Compound & Space group & Case & Theory & Remark & Energy relative to the P42/mnm structure [meV/atom] \\
\hline
CO2 & Pbcn & - & DFT (LDA) & doubtful: it includes the strain energy of another functional's geometry & 6.05 \\
CSe$_2$ & P4$_2$/mnm, No. 136 & P41212 before optimization & DFT-r2SCAN & doubtful: it includes the strain energy of another functional's geometry & -7.93 \\